First-principles data

The ligand transfer F* + AlCl(CH3)2 → CH3* + AlFCl(CH3), which hands CH3 to the added Zn atom (originally bonded to 5 F) on ZnF2(110) with an extra ZnF2 formula unit (periodic surface cell, 1.65 nm² in area) was studied in r2SCAN+rVV10 (remark: not checked against measurements), where its E(most strongly bound state found) − E(separated reactants) equals -3.38 eV.

The ligand transfer F* + BCl3 → Cl* + BFCl2, which hands Cl to a top La atom (originally bonded to 9 F; already with 1 Cl in place of as many F) on LaF3(0001) surface (periodic surface cell, 1.33 nm² in area) was studied in r2SCAN+rVV10 (remark: not checked against measurements), where its E(most strongly bound state found) − E(separated reactants) equals -2.01 eV.

Within rev-vdW-DF2//r2SCAN+rVV10, the ligand transfer F* + NbCl5 → Cl* + NbFCl4, which hands Cl to a top Ga atom (originally bonded to 5 F) on GaF3(01-12) at its fivefold site (periodic surface cell, 2.01 nm² in area) (remark: not checked against measurements) is found to have an E(most strongly bound state found) − E(separated reactants) of -1.95 eV.

The ligand transfer F* + NbCl5 → Cl* + NbFCl4, which hands Cl to a top Al atom (originally bonded to 5 F) on α-AlF3(01-12), 5c site (periodic surface cell, 1.92 nm² in area) was studied in RPBE//r2SCAN+rVV10 (remark: not checked against measurements), where its E(most strongly bound state found) − E(separated reactants) equals -0.41 eV.

The ligand transfer F* + AlCl(CH3)2 → Cl* + AlF(CH3)2, which hands Cl to a top Ni atom (originally bonded to 5 F) on NiF2(110) surface (periodic surface cell, 1.20 nm² in area) was studied in rev-vdW-DF2//r2SCAN+rVV10 (remark: not checked against measurements), where its E(most strongly bound state found) − E(separated reactants) equals -2.61 eV.

The ligand transfer F* + AlCl3 → Cl* + AlFCl2, which hands Cl to a top Ga atom (originally bonded to 3 F and 2 O) on fluorinated β-Ga2O3(010), with 11.6 F per nm² (1.37 nm² cell) was studied in HSE06-D3(BJ)//r2SCAN+rVV10 (remark: not checked against measurements; the surface is metastable, as it has a lower form), where its E(most strongly bound state found) − E(separated reactants) equals -3.14 eV and its ΔE from the most strongly bound state found to the isolated products equals 2.45 eV.

The ligand transfer F* + BBr3 → Br* + BFBr2, which hands Br to a top Hf atom (originally bonded to 6 F) on amorphous HfF4 (periodic surface cell, 1.39 nm² in area) was studied in RPBE//r2SCAN+rVV10 (remark: not checked against measurements; one site of one small amorphous model), where its E(most strongly bound state found) − E(separated reactants) equals -0.04 eV and its ΔE from the most strongly bound state found to the isolated products equals -0.36 eV.

The ligand transfer F* + AlCl(CH3)2 → Cl* + AlF(CH3)2, which hands Cl to a top Zr atom (originally bonded to 5 F and 3 O; already with 1 Cl in place of as many F) on surface-fluorinated monoclinic ZrO2(-111) (F coverage: 18.0 atoms/nm²) (periodic surface cell, 1.33 nm² in area) was studied in HSE06-D3(BJ)//r2SCAN+rVV10 (remark: not checked against measurements; the starting surface has a lower form; the surface is metastable, as it has a lower form), where its E(most strongly bound state found) − E(separated reactants) equals -2.04 eV.

Within HSE06-D3(BJ)//r2SCAN+rVV10, the ligand transfer F* + GaCl3 → Cl* + GaFCl2, which hands Cl to a top Al atom (originally bonded to 2 O and 2 F) on α-Al2O3(0001) slab with a fluorinated surface holding 10.2 F per nm² (periodic surface cell, 1.37 nm² in area) (remark: not checked against measurements; the starting site has a lower form) is found to have an E(most strongly bound state found) − E(separated reactants) of -1.25 eV and a ΔE from the most strongly bound state found to the isolated products of 1.76 eV.

Within ωB97M-V//r2SCAN+rVV10, the ligand transfer F* + Al(C2H5)3 → C2H5* + AlF(C2H5)2, which hands C2H5 to a top Al atom (originally bonded to 4 F and 2 O) on amorphous AlOF (periodic surface cell, 1.39 nm² in area) (remark: not checked against measurements; one site of one small amorphous model; the starting site has a lower form) is found to have an E(most strongly bound state found) − E(separated reactants) of -2.28 eV and a ΔE from the most strongly bound state found to the isolated products of 2.03 eV.